Task: estimate the MS2 result for ordered Si1.5Ge0.5C(010) [Cc] (film 10.1 angstroms in thickness) (remark: doubtful: it includes the strain energy of another functional's geometry).
Answer: surface energy 1.60 J/m2

Q: What does r2SCAN give for magnesium metasilicate(001) [C2/m] (film 5.6 angstroms in thickness)?
A: The surface energy is 1.41 J/m2.